r²SCAN gives Ga substituting for Ni (Ga_Ni) in PtNiAl3 [No. 156] (1 in 6) a near-Fermi-level density of states (DOS, window half-width ≈ 0.4 eV) of 0.200 states/eV per atom. r²SCAN predicts that B1 LiCl has a theoretical band-gap energy of 7.29 eV. When it is measured, the band gap is 9.5 eV (rock-salt, approximate). HSE06@PBE gives the (11-20) facet of Ge3Si [No. 160] (8.0 Å film, hydrogen-capped) a theoretical band-gap energy of 1.73 eV. HSE06 predicts that Mg8S7Se [No. 156] has a theoretical maximum gap around the Fermi energy of 3.614 eV and a theoretical HOMO-LUMO gap of 3.614 eV. PBE predicts that TiNbRu2 [No. 123] has an a-axis lattice constant of 3.091 angstrom, a lattice parameter c of 6.379 angstrom, a D_calc of 9.344 g/cm^3, a nearest-neighbor distance averaged over all atoms of 2.681 angstrom and a minimum interatomic distance of 2.656 angstrom. r²SCAN gives Cl substituting for N in TiN [P63/mmc] (1 in 18) a near-Fermi-level density of states (DOS, window half-width ≈ 0.4 eV) of 0.412 states/eV per atom. PBEsol gives AlInGa2O6 [No. 146] an electron band mass of 0.25 m_0. PBE gives Cu substituting for Al (Cu_Al) in Al3Ir [No. 194] (1 in 36) an a-axis lattice constant of 5.451 angstrom, a lattice parameter c of 4.535 angstrom, an average bond length at the dopant site (12 nearest neighbors) of 2.719 angstrom and a per-atom volume change ΔV/V_0 of -0.285 %.